DFT results

A substitutional Bi impurity at the Cu site in chalcopyrite CuBSe₂ in I-42d (site fraction 1/10) was studied in r²SCAN, where its theoretical largest energy gap near the Fermi level equals 0.918 eV and its theoretical energy gap between occupied and unoccupied states equals 0.324 eV.
Within optB88-vdW, CaPtO3 in P6322 (remark: doubtful) is found to have a me* of 1.76 m_0.